Computed values

Q: What does HSE06 hybrid DFT give for the (11-20) facet of LaTlSSe (space group No. 160) (6.4 Å film)?
A: The ionization potential is 4.60 eV.

Q: What does HSE06@PBE give for the (001) surface of scheelite-type CaMoO4 (space group I41/a) (11.3 Å film)?
A: The ionization potential is 8.56 eV.

Task: estimate the HISS result for the (11-20) facet of Ta2RuNiSi2 (space group No. 160) (10.2 Å film).
Answer: ionization potential 4.41 eV

Task: estimate the r²SCAN+SOC result for the (010) facet of La3NPBi (space group No. 11) (4.3 Å film).
Answer: ionization potential 2.99 eV

Task: estimate the r²SCAN+rVV10 result for the (100) surface of CsCdAs (space group P4/nmm) (6.9 Å film).
Answer: ionization potential 3.14 eV

Task: estimate the HSEsol result for the (010) facet of PbHfO3 (space group No. 11) (6.9 Å film).
Answer: ionization potential 6.27 eV

Task: estimate the rVV10 result for a (110) film of MgF2 (about 10 Å thick).
Answer: ionization potential 8.89 eV

Q: What does HSE06+D3(BJ) give for an ultrathin sheet of Te2Se (space group No. 160) (1 layer) (remark: doubtful)?
A: The ionization potential is 5.95 eV.

Q: What does vdW-DF2 give for the (010) facet of YO2 (space group No. 12) (5.6 Å film)?
A: The ionization potential is 4.19 eV.

Q: What does r2SCAN meta-GGA give for the (001) facet of Ba3Si2As4 (space group No. 15) (12.9 Å film)?
A: The ionization potential is 3.84 eV.

Task: estimate the r2SCAN meta-GGA result for the (010) surface of RbInP (space group C2/m) (10.4 Å film).
Answer: ionization potential 2.76 eV

Q: What does DFT (PBEsol) give for a neutral S vacancy (site 1 of 3) in a sheet of Pt2S3Se (36-atom cell) (remark: doubtful)?
A: The ionization potential is 5.60 eV.